## C16 Zr₂Ni, +1.6% equibiaxial strain in (001), other strain components zero
DFT-PBE results
density of states within about 0.2 eV of the Fermi energy: 1.160 states/eV per atom
total energy per atom referenced to zero strain: 8.066 meV/atom
mean in-plane normal stress in the tension-positive convention: 4.227 GPa

## tetragonal Co₂NiSi₆ (I4/mmm, #139), (110) biaxial strain, ε = +1.6%
DFT-PBE results
density of states within about 0.2 eV of the Fermi energy: 0.263 states/eV per atom
total energy per atom referenced to zero strain: 4.192 meV/atom
mean in-plane normal stress in the tension-positive convention: 3.254 GPa

## cubic LuAl₃ (Pm3̄m, #221), in the unit cell of ScAl₃
DFT-PBEsol results
density of states within about 0.2 eV of the Fermi energy: 0.310 states/eV per atom
average Fermi velocity: 7.724 10⁵ m/s

## monoclinic Pt₃PdGeSi₃ (Pm, #6)
DFT (r2SCAN) results
density of states within about 0.2 eV of the Fermi energy: 0.219 states/eV per atom

## tetragonal Tl₂SbBi (P4/mmm, #123), +2% [001] uniaxial strain, lateral dimensions fixed
DFT (LDA) results
density of states within about 0.2 eV of the Fermi energy: 0.533 states/eV per atom
average Fermi velocity: 6.482 10⁵ m/s
total energy per atom referenced to zero strain: 2.224 meV/atom
σ (uniaxial, tension positive): 0.993 GPa

## hexagonal In₇Sn (P6̄m2, #187)
DFT-PBEsol results
remark: doubtful
density of states within about 0.2 eV of the Fermi energy: 0.549 states/eV per atom

## hexagonal Sc₆NiTe₂ (P6̄2m, #189), ε_[112̄0] = -1.6%, uniaxial
DFT (LDA) results
density of states within about 0.2 eV of the Fermi energy: 1.169 states/eV per atom
total energy per atom referenced to zero strain: -0.148 meV/atom
σ (uniaxial, tension positive): -1.078 GPa

## cubic RuRhGa₂ (Fm3̄m, #225), in the unit cell of RuCoGa₂
MS2 results
density of states within about 0.2 eV of the Fermi energy: 0.233 states/eV per atom
average Fermi velocity: 9.376 10⁵ m/s

## cubic Ni₇Ru (Fm3̄m, #225)
DFT (r2SCAN) results
remark: doubtful
density of states within about 0.2 eV of the Fermi energy: 0.987 states/eV per atom
G_VRH: 101.5 GPa
Hill Young's modulus EH: 263.9 GPa
C11: 305.1 GPa
C12: 177.6 GPa
C44: 138.5 GPa

## Li2AgNbO4 (P-6m2), at 12 GPa
DFT-PBE results
density of states within about 0.2 eV of the Fermi energy: 0.194 states/eV per atom

## tetragonal ordered Zr₀.₅Ti₀.₅Se₂ (I4̄m2, #119), ε_[100] = +1.5%, uniaxial
DFT-PBE results
remark: doubtful
density of states within about 0.2 eV of the Fermi energy: 0.228 states/eV per atom

## tetragonal BaAl₄ (I4/mmm, #139), (001) biaxial strain, ε = +3%
r²SCAN+D3(BJ) results
density of states within about 0.2 eV of the Fermi energy: 0.271 states/eV per atom
total energy per atom referenced to zero strain: 13.09 meV/atom
mean in-plane normal stress in the tension-positive convention: 2.763 GPa